First-principles data

Q: What does r²SCAN ΔSCF give for a defect pair of an O vacancy defect and an O vacancy defect in alpha-quartz germanium oxide [P3121] (charge +2, atom: Ge with 4 O at 1.72 to 1.92 Å, part of the defect) (remark: such values missed their lab check; an unsure alignment)?
A: The core-level Ge 2p binding-energy shift (relative to the perfect crystal) is 1.50 eV and the initial-state part of the Ge 2p shift (relative to the perfect crystal) is 1.56 eV.

Task: estimate the PBEsol ΔSCF on HSE06 geometries result for a Ge atom (bonded to 4 O at 1.73 to 1.75 Å; 1.5 Å into the amorphous GeO2 from the interface) in a stack of GeO2 layer on the (001) surface of germanium (remark: atoms' shifts narrowly missed their lab check; one small model of the interface; includes this model's interface dipole).
Answer: core-level Ge 2p binding-energy shift (relative to the mean line inside the Ge) 1.80 eV, initial-state part of the Ge 2p shift (relative to the mean line inside the Ge) 0.13 eV and final-state (screening) part of the Ge 2p shift (relative to the mean line inside the Ge) 1.67 eV